HSE06 predicts that rhombohedral Li₃V₅O₈ (space group R3̄m) has a calculated smallest direct band-gap energy Eg,dir of 1.13 eV.

r2SCAN predicts that the (101̄0) face of trigonal ordered Ge₀.₁₂₅Si₀.₈₇₅O₂ (space group P3₁21) (remark: perhaps lowered by a distortion) has an E_surf of 2.19 J m-2.

r2SCAN+rVV10 gives rhombohedral ordered MgSe₀.₈S₀.₂ (space group R3̄m) a bulk modulus B of 70 GPa.

derived from HSE06, and from the study of doping limits (r2SCAN, against HSE06's band edges) gives CuPt-type In₀.₅Ga₀.₅P a Fermi energy range ΔEF between the two doping limits of 2.49 eV.

r2SCAN+rVV10 predicts that a neutral Te vacancy in rhombohedral CdGaSbTe (space group R3m) (Te-rich) has a formation enthalpy of 2.17 eV.

Experimentally, HgTeO3 (phase not stated) has a formation enthalpy of -441.62 kJ/mol, or -0.91542 eV/atom. r2SCAN gives triclinic mercury(II) tellurite (space group P1̄) a ΔEf of -0.82 eV/atom.

r2SCAN gives the (001) surface of CaIn2Bi (space group P4/mmm) (remark: on the CaBi side of (001), O next to Ca, H to Ca and In) a DFT-r2SCAN energy of side-by-side H₂O dissociation products of -0.82 eV.

PBE0 predicts that cubic magnesium hexafluorotitanate (space group Fm3̄m) (non-spin-polarized) has a ΔEf of -3.68 eV/atom.

r2SCAN predicts that the (001) face of tetragonal LaPr₃Co₈P₈ (space group P4/mmm) has an E_ads(H) from r2SCAN of -0.61 eV.

r2SCAN with the RPA's correction predicts that a neutral Pd vacancy in tetragonal CaPd₂Ag (space group I4/mmm) has a RPA-corrected palladium vacancy formation energy of 1.04 eV.

r2SCAN predicts that cubic double perovskite strontium aluminum tantalate has a D_calc of 6.74 g/cc, an E_hull (compound itself excluded from the hull) of -55 meV atom⁻¹ and an E_coh of 6.59 eV/atom.

TDDFT on the F centre (PBE0, in an embedded cluster) predicts that cubic ordered Ba₀.₂₅Sr₀.₇₅O (space group Pm3̄m) has an average TD-DFT excitation energy of the F-center absorption band of 3.13 eV, a TDDFT transition energy of the lowest F-center sub-band of 3.13 eV and an energy splitting ΔE of the F center's optical absorption band in TDDFT of 0.00 eV.

r2SCAN+rVV10 predicts that the (0001) surface of Li2ZrN2 (space group P-3m1) has an E_surf of 0.70 J m-2.

RPBE gives Zr3AlC2 MAX phase (space group P63/mmc) (compare: mixture) a RPBE equilibrium volume of 16.29 Å³/atom and a RPBE formation energy of -0.736 eV/atom.

r2SCAN+rVV10 gives the (101) face of tetragonal Tl₄PbTe₃ (space group I4/mcm) an E_surf of 0.36 J m-2.

r2SCAN predicts that Co3FeO8 (space group Immm) has a D_calc of 5.81 g/cc, an E_hull (compound itself excluded from the hull) of 19 meV atom⁻¹, an E_coh of 4.64 eV/atom and a density of states at the Fermi energy of 0.31 per eV per atom.

r2SCAN+rVV10 predicts that a neutral Se vacancy in InAsSe (space group Pm) (Se-rich) has a formation enthalpy of 1.95 eV.

optB88-vdW predicts that tetragonal barium ditelluride (space group I4/mcm) has a D_calc of 5.58 g/cc and an E_hull (compound itself excluded from the hull) of -3 meV atom⁻¹.

r2SCANh predicts that rhombohedral ordered MgTe₀.₂₅Se₀.₇₅ (space group R3̄m) has a calculated band gap of 1.49 eV.

r2SCAN gives the (010) face of orthorhombic Ag₂SbSe₃ (space group Pnma) (remark: on (010), next to Se) a DFT-r2SCAN energy of side-by-side H₂ dissociation products of -0.07 eV.

r2SCAN predicts that cubic zirconium oxysulfide (space group P2₁3) has a bulk modulus B of 143 GPa.

r2SCAN+rVV10 gives orthorhombic GaAlP₂S₈ (space group P222) a ΔEf of -0.57 eV/atom.

r2SCAN+rVV10 gives CdGa2Se2S2 (space group C2) a D_calc of 4.70 g/cc, an E_hull (compound itself excluded from the hull) of 3 meV atom⁻¹ and an E_coh of 3.49 eV/atom.

r2SCAN predicts that the (210) face of orthorhombic NbSi (space group Pnma) (slab: large) has an E_ads(H) from r2SCAN of 0.035 eV.

RPBE gives the (111) face of tetragonal TiAuGa₂ (space group P4/mmm) a RPBE ΔE_ads(*H) of -0.014 eV.

G0W0 from r2SCAN gives Na5TlF8 (space group Immm) a calculated Eg^G₀W₀ of 7.82 eV.

r2SCAN predicts that the (100) surface of HfVTc (space group Imma) has a work function φ of 3.92 eV.

PBEsol predicts that the (101̄1) face of hexagonal MgNi₃Rh₃P₄ (space group P6̄m2) (non-spin-polarized) has an E_surf of 1.42 J m-2.

RPBE against the same mixture relaxed again gives orthorhombic BaIn₂Sb₄ (space group Pnma) (compare: mixture) a ΔE_RPBE vs. competing-phase mixture of 29 meV atom⁻¹.

r2SCANh predicts that tetragonal Li₂HgSiSe₄ (space group I4̄2m) has an atomic volume of 23.9 Å³/atom.

r2SCAN predicts that orthorhombic CaLaAlO₄ (space group P2₁2₁2₁) has a D_calc of 4.34 g/cc, an E_hull (compound itself excluded from the hull) of 85 meV atom⁻¹ and an E_coh of 6.41 eV/atom.

derived from HSE06, and from the study of self-trapping (r2SCAN, with the carrier's self-interaction removed), with any spin-orbit correction predicts that ZnGaAlO4 (space group Imma) has a calculated Eg (incl. any SOC shift) − STH level depth of 3.82 eV.